Simulation summary

When Ir2PdAl8 (No. 71) is calculated with r²SCAN, the ε2 at 3 eV excluding the intraband (Drude) term is 18 and the ε2 at 5 eV excluding the intraband (Drude) term is 11.

When C26H34I2N6Ni (No. 2) is calculated with r2SCAN+rVV10, the energy above the convex hull is 194 meV per atom, the cohesive energy per atom is 4.63 eV/atom, the D_calc is 1.80 g/cm³ and the ΔEf with SOC is -0.042 eV/atom.